Simulation summary

Calculations on an extra Au atom in amorphous WN (relaxed from the largest voids, mean over sites) with RPBE on r2SCAN geometries (remark: the same calculation in r2SCAN missed its lab check; a learned potential made the glass; the glass settled further at some sites; some hops end in hardly any well; single hops understate the barrier to diffusion) yield a barrier of the easiest single hop of 1.62 eV and a solution energy at the easiest hop's saddle (against bulk Au) of 2.94 eV.
With PBEsol on r2SCAN geometries, we obtain for an extra Si atom in amorphous Ru37Ta37N26 (relaxed from the largest voids, mean over sites) (remark: the same calculation in r2SCAN missed its lab check; a learned potential made the glass; other atoms move most in some hops; single hops understate the barrier to diffusion) a barrier of the easiest single hop of 1.06 eV and a solution energy at the easiest hop's saddle (against bulk Si) of 1.36 eV.
Calculations on interstitially incorporated W in amorphous Ti37Al27C36 (largest-void insertion with ionic relaxation, mean of the per-site values) with RPBE on r2SCAN geometries (remark: the same calculation in r2SCAN missed its lab check; a learned potential made the glass; other atoms move most in some hops; single hops understate the barrier to diffusion) yield a barrier of the easiest single hop of 1.24 eV and a solution energy at the easiest hop's saddle (against bulk W) of 2.07 eV.
Calculations on interstitially incorporated Sb in amorphous TaN (largest-void insertion with ionic relaxation, mean of the per-site values) with PBEsol on r2SCAN geometries (remark: the same calculation in r2SCAN missed its lab check; a learned potential made the glass; single hops understate the barrier to diffusion) yield a barrier of the easiest single hop of 3.43 eV and a solution energy at the easiest hop's saddle (against bulk Sb) of 4.91 eV.
Calculations on interstitially incorporated In in amorphous Ti37Al27C36 (largest-void insertion with ionic relaxation, mean of the per-site values) with PBEsol on r2SCAN geometries (remark: the same calculation in r2SCAN missed its lab check; a learned potential made the glass; other atoms move most in some hops; single hops understate the barrier to diffusion) yield a barrier of the easiest single hop of 1.26 eV and a solution energy at the easiest hop's saddle (against bulk In) of 2.24 eV.
With PBEsol on r2SCAN geometries, we obtain for an extra Al atom in amorphous Ru37Ta37N26 (relaxed from the largest voids, mean over sites) (remark: the same calculation in r2SCAN missed its lab check; a learned potential made the glass; single hops understate the barrier to diffusion) a barrier of the easiest single hop of 1.29 eV and a solution energy at the easiest hop's saddle (against bulk Al) of 1.28 eV.
With RPBE on r2SCAN geometries, we obtain for interstitially incorporated Rh in amorphous Ti47N33O20 (largest-void insertion with ionic relaxation, mean of the per-site values) (remark: the same calculation in r2SCAN missed its lab check; a learned potential made the glass; the glass settled further at some sites; some hops end in hardly any well; single hops understate the barrier to diffusion) a barrier of the easiest single hop of 1.13 eV and a solution energy at the easiest hop's saddle (against bulk Rh) of 2.40 eV.
With PBEsol on r2SCAN geometries, we obtain for interstitially incorporated Au in amorphous Ta50N32O18 (largest-void insertion with ionic relaxation, mean of the per-site values) (remark: the same calculation in r2SCAN missed its lab check; a learned potential made the glass; single hops understate the barrier to diffusion) a barrier of the easiest single hop of 2.47 eV and a solution energy at the easiest hop's saddle (against bulk Au) of 3.20 eV.
Calculations on an extra Si atom in amorphous TaN (relaxed from the largest voids, mean over sites) with RPBE on r2SCAN geometries (remark: the same calculation in r2SCAN missed its lab check; a learned potential made the glass; the glass settled further at some sites; a lower path may be missing; single hops understate the barrier to diffusion) yield a barrier of the easiest single hop of 1.55 eV and a solution energy at the easiest hop's saddle (against bulk Si) of 2.23 eV.
With PBEsol on r2SCAN geometries, we obtain for interstitially incorporated Ag in amorphous WN (largest-void insertion with ionic relaxation, mean of the per-site values) (remark: the same calculation in r2SCAN missed its lab check; a learned potential made the glass; the glass settled further at some sites; a lower path may be missing; other atoms move most in some hops; single hops understate the barrier to diffusion) a barrier of the easiest single hop of 1.68 eV and a solution energy at the easiest hop's saddle (against bulk Ag) of 3.25 eV.
Calculations on interstitially incorporated Ni in amorphous Ni60Nb40 (largest-void insertion with ionic relaxation, mean of the per-site values) with r2SCAN meta-GGA (remark: this method missed its lab check; a learned potential made the glass; other atoms move most in some hops; single hops understate the barrier to diffusion) yield a barrier of the easiest single hop of 1.31 eV.
Calculations on interstitially incorporated Rh in amorphous W39Si23N38 (largest-void insertion with ionic relaxation, mean of the per-site values) with PBEsol on r2SCAN geometries (remark: the same calculation in r2SCAN missed its lab check; a learned potential made the glass; the glass settled further at some sites; single hops understate the barrier to diffusion) yield a barrier of the easiest single hop of 1.50 eV and a solution energy at the easiest hop's saddle (against bulk Rh) of 1.10 eV.
With PBEsol on r2SCAN geometries, we obtain for interstitially incorporated Ag in amorphous W2C (largest-void insertion with ionic relaxation, mean of the per-site values) (remark: the same calculation in r2SCAN missed its lab check; a learned potential made the glass; the glass settled further at some sites; single hops understate the barrier to diffusion) a barrier of the easiest single hop of 2.56 eV and a solution energy at the easiest hop's saddle (against bulk Ag) of 4.80 eV.
With PBEsol on r2SCAN geometries, we obtain for an extra Hf atom in amorphous Ta2N (relaxed from the largest voids, mean over sites) (remark: the same calculation in r2SCAN missed its lab check; a learned potential made the glass; other atoms move most in some hops; the glass settled further at some sites; single hops understate the barrier to diffusion) a barrier of the easiest single hop of 2.50 eV and a solution energy at the easiest hop's saddle (against bulk Hf) of 1.75 eV.
Calculations on interstitially incorporated Sb in amorphous WN (largest-void insertion with ionic relaxation, mean of the per-site values) with r2SCAN meta-GGA (remark: this method missed its lab check; a learned potential made the glass; a lower path may be missing; the glass settled further at some sites; single hops understate the barrier to diffusion) yield a barrier of the easiest single hop of 2.51 eV and a solution energy at the easiest hop's saddle (against bulk Sb) of 4.40 eV.
With r2SCAN meta-GGA, we obtain for interstitially incorporated Ta in amorphous WN (largest-void insertion with ionic relaxation, mean of the per-site values) (remark: this method missed its lab check; a learned potential made the glass; other atoms move most in some hops; single hops understate the barrier to diffusion) a barrier of the easiest single hop of 1.50 eV and a solution energy at the easiest hop's saddle (against bulk Ta) of 0.37 eV.
Calculations on interstitially incorporated Cu in amorphous Ti38B25N37 (largest-void insertion with ionic relaxation, mean of the per-site values) with RPBE on r2SCAN geometries (remark: the same calculation in r2SCAN missed its lab check; a learned potential made the glass; the glass settled further at some sites; single hops understate the barrier to diffusion) yield a barrier of the easiest single hop of 0.94 eV and a solution energy at the easiest hop's saddle (against bulk Cu) of 2.01 eV.
With PBEsol on r2SCAN geometries, we obtain for interstitially incorporated Pb in amorphous Pd78Cu6Si16 (largest-void insertion with ionic relaxation, mean of the per-site values) (remark: the same calculation in r2SCAN missed its lab check; a learned potential made the glass; single hops understate the barrier to diffusion) a barrier of the easiest single hop of 1.26 eV.
With r2SCAN meta-GGA, we obtain for an extra Al atom in amorphous Ru50Ti50 (relaxed from the largest voids, mean over sites) (remark: this method missed its lab check; a learned potential made the glass; other atoms move most in some hops; some hops don't start from their lowest state; the glass settled further at some sites; single hops understate the barrier to diffusion) a barrier of the easiest single hop of 1.43 eV.
Calculations on interstitially incorporated Mo in amorphous MoN (largest-void insertion with ionic relaxation, mean of the per-site values) with RPBE on r2SCAN geometries (remark: the same calculation in r2SCAN missed its lab check; a learned potential made the glass; some hops don't start from their lowest state; single hops understate the barrier to diffusion) yield a barrier of the easiest single hop of 1.09 eV and a solution energy at the easiest hop's saddle (against bulk Mo) of 1.79 eV.
With PBEsol on r2SCAN geometries, we obtain for interstitially incorporated Cu in amorphous Ta50Si20N30 (largest-void insertion with ionic relaxation, mean of the per-site values) (remark: the same calculation in r2SCAN missed its lab check; a learned potential made the glass; single hops understate the barrier to diffusion) a barrier of the easiest single hop of 0.94 eV and a solution energy at the easiest hop's saddle (against bulk Cu) of 1.39 eV.
With r2SCAN meta-GGA, we obtain for interstitially incorporated Ti in amorphous TaC (largest-void insertion with ionic relaxation, mean of the per-site values) (remark: this method missed its lab check; a learned potential made the glass; the glass settled further at some sites; other atoms move most in some hops; single hops understate the barrier to diffusion) a barrier of the easiest single hop of 2.29 eV and a solution energy at the easiest hop's saddle (against bulk Ti) of 0.14 eV.
Calculations on an extra Na atom in amorphous TiSi (relaxed from the largest voids, mean over sites) with RPBE on r2SCAN geometries (remark: the same calculation in r2SCAN missed its lab check; a learned potential made the glass; single hops understate the barrier to diffusion) yield a barrier of the easiest single hop of 1.46 eV and a solution energy at the easiest hop's saddle (against bulk Na) of 3.37 eV.
With RPBE on r2SCAN geometries, we obtain for interstitially incorporated Rh in amorphous Ru46W28N26 (largest-void insertion with ionic relaxation, mean of the per-site values) (remark: the same calculation in r2SCAN missed its lab check; a learned potential made the glass; the glass settled further at some sites; single hops understate the barrier to diffusion) a barrier of the easiest single hop of 1.19 eV and a solution energy at the easiest hop's saddle (against bulk Rh) of 1.81 eV.